{"compound": "ZnBeTe₂", "space_group": "Pmn2₁, orthorhombic", "method": "r²SCAN+rVV10", "Ps [μC/cm2]": 54.4, "upper bound on the polarization switching barrier [meV/atom]": 241, "upper bound to the double-well depth of the polar distortion [meV/atom]": 241, "ideal polarisation reversal field (upper limit) [MV/cm]": 40.0, "total-energy difference E(nonpolar reference) − E(polar) [meV/atom]": 241}
{"compound": "Nd₃WO₆(BO₃)", "space_group": "P6₃, hexagonal", "method": "r²SCAN", "remark": "4f levels left out", "Ps [μC/cm2]": 44.6, "upper bound on the polarization switching barrier [meV/atom]": 32.7, "upper bound to the double-well depth of the polar distortion [meV/atom]": 32.7, "ideal polarisation reversal field (upper limit) [MV/cm]": 19.3, "total-energy difference E(nonpolar reference) − E(polar) [meV/atom]": 32.7}